- silicon-I, Ge_Si-Crᵢ complex, charge +1, spin 5/2, about C2v symmetry, nucleus: Si with 4 Si at 2.33 to 2.42 Å and 1 Cr at 2.47 Å, 2.47 Å from the atom with the most spin, mean of 2 alike: r2SCAN on HSE06 geometries (remark: the isotropic part lacks core polarization) isotropic ²⁹Si hyperfine coupling a 6.54 MHz, axial ²⁹Si hyperfine coupling b (A∥ = a + 2b) 0.90 MHz